Mo (Im-3m), Zn migration by the vacancy mechanism, path: the lowest for long-range travel, on Mo's site, paired with a vacancy of Mo
functional: DFT-PBEsol
remark: this method missed its lab check
diffusion barrier at -1.5% volume change under isotropic (hydrostatic) strain: 1.414 eV
diffusion barrier at +1.5% volume change under isotropic (hydrostatic) strain: 1.403 eV
migration energy at -2% biaxial strain in the (110) plane for the most favorable orientation: 1.315 eV
migration energy at +2% biaxial strain in the (110) plane for the most favorable orientation: 1.308 eV
minimum hopping barrier among orientations at ε = -1% under uniaxial stress σ ∥ [100]: 1.398 eV
minimum hopping barrier among orientations at ε = +1% under uniaxial stress σ ∥ [100]: 1.398 eV

ferroelectric orthorhombic hafnium(IV) oxide, diffusion of the C_{O}-V_{O} complex, path: the lowest for long-range travel along one line, charge 0
functional: DFT-r2SCAN
remark: a rival form or path lies close; not checked against measurements
diffusion barrier at -1.5% volume change under isotropic (hydrostatic) strain: 1.597 eV
diffusion barrier at +1.5% volume change under isotropic (hydrostatic) strain: 1.393 eV
Em at -2% biaxial (001) in-plane strain: 1.875 eV
Em at +2% biaxial (001) in-plane strain: 1.091 eV
migration energy at -1% strain under uniaxial stress along [100]: 1.578 eV
migration energy at +1% strain under uniaxial stress along [100]: 1.403 eV

HfZrO₄ (hafnium zirconate) (Pc), interstitial Pd diffusion, an ordered alloy, path: the lowest for long-range travel along one line, charge 0
functional: DFT-r2SCAN
remark: a rival form or path lies close; not checked against measurements
diffusion barrier at -1.5% volume change under isotropic (hydrostatic) strain: 1.055 eV
diffusion barrier at +1.5% volume change under isotropic (hydrostatic) strain: 0.888 eV
Em at +2% biaxial (001) in-plane strain: 0.608 eV
migration energy at -1% strain under uniaxial stress along [100]: 1.039 eV
migration energy at +1% strain under uniaxial stress along [100]: 0.894 eV

Ni (nickel) (Fm3̄m), diffusion of the Pt_{Ni}-V_{Ni} complex, path: the lowest for long-range travel
functional: RPBE
remark: a rival form or path lies close; this method missed its lab check
diffusion barrier at -1.5% volume change under isotropic (hydrostatic) strain: 1.318 eV
diffusion barrier at +1.5% volume change under isotropic (hydrostatic) strain: 1.273 eV
migration energy at -2% biaxial strain in the (111) plane for the most favorable orientation: 1.300 eV
migration energy at +2% biaxial strain in the (111) plane for the most favorable orientation: 1.202 eV
minimum hopping barrier among orientations at ε = -1% under uniaxial stress σ ∥ [100]: 1.261 eV
minimum hopping barrier among orientations at ε = +1% under uniaxial stress σ ∥ [100]: 1.218 eV

β-gallium sesquioxide (C2/m), interstitial Ar diffusion, path: the lowest for long-range travel along one line, charge 0
functional: DFT-r2SCAN
remark: not checked against measurements
diffusion barrier at -1.5% volume change under isotropic (hydrostatic) strain: 0.322 eV
diffusion barrier at +1.5% volume change under isotropic (hydrostatic) strain: 0.312 eV
Em at -2% biaxial (001) in-plane strain: 0.336 eV
Em at +2% biaxial (001) in-plane strain: 0.296 eV
migration energy at -1% strain under uniaxial stress along [100]: 0.307 eV
migration energy at +1% strain under uniaxial stress along [100]: 0.322 eV

zinc-blende InP (F-43m), Ge migration by the vacancy mechanism, path: the lowest for long-range travel, on In's site, paired with a vacancy of In, charge -2
functional: DFT-r2SCAN
remark: this method missed its lab check
diffusion barrier at -1.5% volume change under isotropic (hydrostatic) strain: 2.575 eV
diffusion barrier at +1.5% volume change under isotropic (hydrostatic) strain: 2.573 eV
migration energy at -2% biaxial strain in the (001) plane for the most favorable orientation: 2.364 eV
migration energy at +2% biaxial strain in the (001) plane for the most favorable orientation: 2.431 eV
minimum hopping barrier among orientations at ε = -1% under uniaxial stress σ ∥ [110]: 2.516 eV
minimum hopping barrier among orientations at ε = +1% under uniaxial stress σ ∥ [110]: 2.556 eV

4H-carborundum, interstitial Ar diffusion, path: the lowest for long-range travel within one plane, charge 0
functional: DFT-r2SCAN
remark: not checked against measurements
diffusion barrier at -1.5% volume change under isotropic (hydrostatic) strain: 2.317 eV
diffusion barrier at +1.5% volume change under isotropic (hydrostatic) strain: 2.212 eV
Em at -2% biaxial (001) in-plane strain: 2.576 eV
minimum hopping barrier among orientations at ε = -1% under uniaxial stress σ ∥ [100]: 2.293 eV

sinoite (disilicon dinitride oxide), interstitial Ga diffusion, path: the lowest for long-range travel along one line, charge +1
functional: DFT-r2SCAN
remark: not checked against measurements
diffusion barrier at -1.5% volume change under isotropic (hydrostatic) strain: 0.599 eV
diffusion barrier at +1.5% volume change under isotropic (hydrostatic) strain: 0.555 eV
Em at -2% biaxial (001) in-plane strain: 0.662 eV
Em at +2% biaxial (001) in-plane strain: 0.520 eV
migration energy at -1% strain under uniaxial stress along [100]: 0.561 eV
migration energy at +1% strain under uniaxial stress along [100]: 0.594 eV

fcc elemental rhodium, diffusion of the Ta_{Rh}-V_{Rh} complex, path: the lowest for long-range travel
functional: DFT-PBEsol
remark: a rival form or path lies close; this method missed its lab check
diffusion barrier at -1.5% volume change under isotropic (hydrostatic) strain: 2.089 eV
diffusion barrier at +1.5% volume change under isotropic (hydrostatic) strain: 1.934 eV
migration energy at -2% biaxial strain in the (111) plane for the most favorable orientation: 2.089 eV
migration energy at +2% biaxial strain in the (111) plane for the most favorable orientation: 1.817 eV
minimum hopping barrier among orientations at ε = -1% under uniaxial stress σ ∥ [100]: 1.956 eV
minimum hopping barrier among orientations at ε = +1% under uniaxial stress σ ∥ [100]: 1.880 eV

cubic boron nitride, interstitial O diffusion, path: the lowest for long-range travel, charge 0
functional: DFT-r2SCAN
remark: a rival form or path lies close; not checked against measurements
diffusion barrier at -1.5% volume change under isotropic (hydrostatic) strain: 2.218 eV
diffusion barrier at +1.5% volume change under isotropic (hydrostatic) strain: 2.120 eV
migration energy at -2% biaxial strain in the (001) plane for the most favorable orientation: 2.692 eV
migration energy at +2% biaxial strain in the (001) plane for the most favorable orientation: 2.235 eV
minimum hopping barrier among orientations at ε = -1% under uniaxial stress σ ∥ [110]: 2.109 eV
minimum hopping barrier among orientations at ε = +1% under uniaxial stress σ ∥ [110]: 2.075 eV

bixbyite diindium trioxide, interstitial F diffusion, path: the lowest for long-range travel, charge -1
functional: DFT-r2SCAN
remark: not checked against measurements
diffusion barrier at -1.5% volume change under isotropic (hydrostatic) strain: 1.792 eV
diffusion barrier at +1.5% volume change under isotropic (hydrostatic) strain: 1.747 eV
migration energy at -2% biaxial strain in the (001) plane for the most favorable orientation: 1.616 eV
migration energy at +2% biaxial strain in the (001) plane for the most favorable orientation: 1.610 eV
minimum hopping barrier among orientations at ε = -1% under uniaxial stress σ ∥ [110]: 1.757 eV
minimum hopping barrier among orientations at ε = +1% under uniaxial stress σ ∥ [110]: 1.731 eV

quartz (silicon(IV) oxide) (P3₂21), interstitial Hf diffusion, path: the lowest for long-range travel along one line, charge +4
functional: DFT-r2SCAN
remark: depends on the cell's size; a rival form or path lies close; not checked against measurements
diffusion barrier at -1.5% volume change under isotropic (hydrostatic) strain: 1.099 eV
diffusion barrier at +1.5% volume change under isotropic (hydrostatic) strain: 1.033 eV
Em at -2% biaxial (001) in-plane strain: 1.323 eV
Em at +2% biaxial (001) in-plane strain: 0.762 eV
minimum hopping barrier among orientations at ε = -1% under uniaxial stress σ ∥ [100]: 1.135 eV
minimum hopping barrier among orientations at ε = +1% under uniaxial stress σ ∥ [100]: 1.035 eV